First-principles data

HSE06 run on Cs3AuGe4 [Pmmn, orthorhombic], (001) face, t_film = 12.2 Å finished: ionization energy = 3.04 eV
PBEsol+D3(BJ) run on Ca2NF [Fd-3m, cubic], (001) face, t_film = 4.9 Å finished: ionization energy = 2.22 eV
r2SCAN+D4 run on Ca5MgS6 [C2/m], (010) surface, 11.8 Å film finished: ionization energy = 4.55 eV
HSE06 run on PdF3 [P321, trigonal], (10-10) face, t_film = 6.3 Å finished: ionization energy = 9.01 eV
HISS run on RhPoBr, neutral vacancy on the Po sublattice (VPo) in a sheet, periodic cell with 36 atoms (remark: doubtful) finished: ionization energy = 5.42 eV
HSEsol run on Y2ScN3 [P-3m1, trigonal], (11-20) face, t_film = 5.0 Å finished: ionization energy = 3.22 eV
r²SCAN run on pyrite-type SnN2, (001) face, t_film = 12.7 Å finished: ionization energy = 4.24 eV
SCAN+rVV10 run on PdPS [Pbcn, orthorhombic], isolated sheet, 1-layer finished: ionization energy = 6.07 eV